First-principles data

Ce2H4S in R-3m | r2SCAN | electron effective mass in the ab plane 7.1 m_e | effective electron mass in the c direction 3.3 m_e
La5Mg2Mn3O15 in P-1 | r2SCAN+U | E_above_hull 1 meV/atom | ρ 6.49 g cm⁻³
Mn4N12P6S in I-43m | r2SCAN | average volume of manganese atoms by Bader partitioning 12.4 Å^3 | average volume of phosphorus atoms by Bader partitioning 3.4 Å^3 | average volume of nitrogen atoms by Bader partitioning 15.4 Å^3 | average volume of sulfur atoms by Bader partitioning 31.7 Å^3
H7Na3Os in P42/mnm | r2SCAN | bulk-to-shear modulus ratio 1.64 | longitudinal sound velocity 3.92 km s⁻¹ | vt 2.27 km s⁻¹ | Debye velocity 2.52 km s⁻¹ | θD 340 K | glass limit of κ_lat 0.97 W/mK
MgSe3Y2 in I4/mmm | r2SCAN | Im ε_inter at ħω = 3 eV 2.8 | Im ε_inter at ħω = 5 eV 5.1
MnSbSe4 in C2/m | r2SCAN+rVV10 | Mn 3d PDOS at EF (states/eV/Mn atom) 0.31 | Sb 5s PDOS at EF (states/eV/Sb atom) 0.20 | Sb 5p PDOS at EF (states/eV/Sb atom) 0.044 | Se 4p PDOS at EF (states/eV/Se atom) 0.24
ClFPb in Pnma | r2SCAN | E_above_hull 15 meV/atom | crystal binding energy relative to isolated atoms 3.69 eV per atom | ρ 6.91 g cm⁻³ | energy of formation including the spin-orbit interaction -1.901 eV per atom; vs experimental value: ClFPb (P4/nmm): formation enthalpy -534.7 kJ/mol (298 K); ClFPb (matlockite, P4/nmm): density 7.05 g/cm³
Au6CaZn6 in P6/mmm | r2SCAN | heat of formation -0.4 eV per atom
Pd9Pt2Rh in P4/mmm | r2SCAN | magnetic moment at the Rh site 1.27 Bohr magnetons | magnetic moment at the Pt site 0.37 Bohr magnetons
AgCsPSe3 in P21/c | r2SCAN + SOC | spin-splitting energy ΔE (VB) 0.00 meV | valence-band linear Rashba/Dresselhaus spin-splitting coefficient 0.00 eV Å | CB spin splitting 0.00 meV | spin-splitting coefficient αCB 0.00 eV Å
Ba3Ga8 in Immm | r2SCAN | C11 99.7 GPa | C12 23.6 GPa | C13 27.3 GPa | C22 63.9 GPa | C23 27.8 GPa | C33 89.9 GPa
C10H10Br4MnN2 in C2/c | HSE06 | calculated band gap 1.8 eV
Pd2SnY2 in Immm | r2SCAN | tin electric field gradient (Vzz) -1.85 ×10²¹ V/m² | EFG asymmetry parameter η at the Sn site 0.84
AlAu6Cu5 in P2/m | r2SCAN | Im ε_inter at ħω = 0.5 eV 68 | Im ε_inter at ħω = 0.75 eV 45 | Im ε_inter at ħω = 1 eV 21 | Im ε_inter at ħω = 1.25 eV 12 | Im ε_inter at ħω = 1.5 eV 7.1 | Im ε_inter at ħω = 2 eV 6.5
F6HgRbZn in C2/m | r2SCAN | Hg 5d PDOS at EF (states/eV/Hg atom) 0.55 | Zn 3d PDOS at EF (states/eV/Zn atom) 0.26 | F 2p PDOS at EF (states/eV/F atom) 0.26
Ni5RuRh4 in C2/m | r2SCAN | Ni 3d PDOS at EF (states/eV/Ni atom) 0.91 | Ru 4d PDOS at EF (states/eV/Ru atom) 1.06 | Rh 4d PDOS at EF (states/eV/Rh atom) 0.92